Computed values

MgZn$_2$S$_2$Se (11$\bar{2}$0) in P3m1, #156, 3.9-Å-thick slab
functional: PBE0@PBE
ionisation energy: 7.27 eV

Ga$_2$TeSe in P3m1, #156
functional: optB88-vdW
remark: doubtful: it includes the strain energy of another functional's geometry
ΔE$_f$: -0.44 eV atom⁻¹